DFT results

Task: estimate the r2SCAN result for the neutral Sn vacancy (V_Sn) (site 3 of 3) in Ba2RhIr3Sn4 (P-4m2) (30 atoms/cell).
Answer: mean outward shift of the defect site's first shell of neighbours -0.149 Å and largest shift of a host atom 0.362 Å

Experimentally, undoped Ca2SnO4 (Pbam) has a band gap of 5.05 eV.
Task: estimate the LDA result for P substituting for Sn (P_Sn) in Ca2SnO4 (Pbam) (1 of 4 replaced).
Answer: calculated widest gap near the Fermi level 1.925 eV and calculated gap between filled and empty levels 0.000 eV

Task: estimate the r2SCAN result for Ti substituting for Ca (Ti_Ca) in cubic inverse perovskite Ca3GeO (1 of 24 replaced) (remark: doubtful).
Answer: substitution energy 1.9 eV

Task: estimate the WC result for Nb3Mo13 (Pm-3m).
Answer: density of states within about 0.4 eV of the Fermi level 0.519 states/eV per atom

Q: What does OFR2 give for RuFeSi (Cmcm)?
A: The density of states within about 0.2 eV of the Fermi level is 0.776 states/eV per atom, the spin polarisation near the Fermi level is -18.08 % and the largest spin moment on one atom is 1.990 μB.

Q: What does PBEsol give for Sr5Ag2In (Fmmm)?
A: The density of states within about 0.4 eV of the Fermi level is 0.806 states/eV per atom.

Task: estimate the r2SCAN+D3(BJ) result for the neutral Au vacancy (V_Au) (site 2 of 2) in Sr2Au6AgZn (C2/m) (pure-element reservoirs, 30-atom supercell).
Answer: formation energy 1.0 eV

Task: estimate the r2SCAN result for Sc6IrAg5(010) (Cmmm) (t_film = 7.1 Å).
Answer: density of states within about 0.2 eV of the Fermi level 0.878 states/eV per atom

Task: estimate the r2SCAN result for the neutral H self-interstitial (H_i) in SrBeAsH (P4/nmm) (32 atoms/cell).
Answer: largest shift of a host atom 0.817 Å

Q: What does LDA give for the neutral P vacancy (V_P) in Al2NP (R3m) (pure-element reservoirs, 52-atom supercell) (remark: doubtful: it includes the strain energy of another functional's geometry)?
A: The formation energy is 1.2 eV.

Q: What does SevenNet-l3i5 (machine-learned potential) give for Pd substituting for Rh (Pd_Rh) in CrIr2Rh (Ama2) (1 of 8 replaced)?
A: The substitution energy is 0.4 eV.

Task: estimate the vdW-DF3-opt2 result for Sn2Te3 (Pnma).
Answer: calculated band gap 0.0 eV